1. BaZn2Sb2 (101) (space group Pnma): PET-MAD E_ads(H2O, molecular) (MLIP energies and geometries) -1.10 eV